We ran r²SCAN+rVV10 on In4CuPd3 (space group No. 229) and found that its magnetization M is 0.00 μB/atom.
When Hf4PbC3Bi (space group No. 10) is calculated with DFT (r2SCAN), the magnetization M is 0.00 μB/atom.
We ran DFT (r2SCAN) on Zr2Sn (space group P-62m) and found that its magnetization M is 0.00 μB/atom.
We ran DFT (r2SCAN) on WO2 (space group No. 87) and found that its magnetization M is 0.00 μB/atom.
When PaSc2CsS4 (space group No. 166) is calculated with DFT-PBEsol, the magnetization M is 0.00 μB/atom.
We ran DFT (r2SCAN) on Mn7CoO8 (space group No. 216) and found that its magnetization M is 0.00 μB/atom.
We ran DFT (r2SCAN) on Fe2Al (space group P-3m1) and found that its magnetization M is 1.60 μB/atom.
We ran DFT (r2SCAN) on V4La3SrO12 (space group No. 6) and found that its magnetization M is 0.00 μB/atom.
We ran DFT (r2SCAN) on Ge2Si (space group No. 139) and found that its magnetization M is 0.00 μB/atom.
When Al3ZnCu2PdRh (space group No. 99) is calculated with DFT (r2SCAN), the magnetization M is 0.00 μB/atom.
We ran r²SCAN+rVV10 on HgAsP (space group R3m) and found that its magnetization M is 0.00 μB/atom.
We ran r²SCAN+rVV10 on Ge2TeS3 (space group Cmm2) and found that its magnetization M is 0.00 μB/atom.
We ran DFT (r2SCAN) on VMn2Ir3Au2 (space group Pmma) (remark: the magnetic order is undecided) and found that its magnetization M is 0.00 μB/atom.
We ran r²SCAN0 on NbPd7Zn7KF48 (space group No. 1) and found that its magnetization M is 0.00 μB/atom.
When TiZr3Ba8Se2S14 (space group No. 99) is calculated with vdW-DF3-opt2, the magnetization M is 0.00 μB/atom.
We ran r²SCAN+rVV10 on SnRa3Si3Se (space group No. 62) and found that its magnetization M is 0.00 μB/atom.
We ran DFT (r2SCAN) on PdThLu6Ge2Si10 (space group No. 6) and found that its magnetization M is 0.00 μB/atom.
When Ni6GeSi (space group No. 123) is calculated with r²SCAN+rVV10 (remark: the magnetic order is undecided), the magnetization M is 0.03 μB/atom.
We ran DFT (r2SCAN) on K2Ca9Ni6Ru18P24 (space group P4mm) and found that its magnetization M is 0.00 μB/atom.
We ran rev-vdW-DF2 on 1T-TiTe2 (space group P-3m1) and found that its magnetization M is 0.00 μB/atom.
We ran r²SCAN+rVV10 on Sr3Ni4 (space group P-3m1) (remark: the magnetic order is undecided) and found that its magnetization M is 0.06 μB/atom.
When CrMnBaCsN4 (space group No. 57) is calculated with DFT (r2SCAN) (remark: the magnetic order is undecided), the magnetization M is 0.05 μB/atom.
When Sn17Ca15O48 (space group No. 146) is calculated with B3LYP, the magnetization M is 0.00 μB/atom.
When Cd3MgTe4 (space group No. 38) is calculated with r²SCAN+rVV10, the magnetization M is 0.00 μB/atom.
When Zr7LaKO16 (space group No. 146) is calculated with DFT (r2SCAN), the magnetization M is 0.00 μB/atom.
We ran DFT (r2SCAN) on Ta3LiN4 (space group No. 221) and found that its magnetization M is 0.00 μB/atom.
When GaInSb2 (space group No. 26) is calculated with r²SCAN+rVV10, the magnetization M is 0.00 μB/atom.
When Al12SrSb6Se10 (space group No. 217) is calculated with r²SCAN+rVV10, the magnetization M is 0.00 μB/atom.
When Ta6Ru7 (space group P-1) is calculated with DFT (r2SCAN), the magnetization M is 0.00 μB/atom.
We ran DFT (r2SCAN) on MgIn2N2 (space group R-3m) and found that its magnetization M is 0.00 μB/atom.
We ran hybrid DFT (HSE06) on TaI3Br (space group No. 12) and found that its magnetization M is 0.00 μB/atom.
We ran r²SCAN+rVV10 on MoW3V4O22 (space group No. 1) and found that its magnetization M is 0.00 μB/atom.